Calculated properties

GGA-PBEsol predicts that Ta solute at the Σ13(510)[001] symmetric tilt grain boundary of fcc Cu (1.02 solute atoms per nm²) (remark: the same calculation in r2SCAN missed its lab check) has a segregation energy from its most stable site in bulk Cu (negative if bound) (most stable site) of -1.09 eV.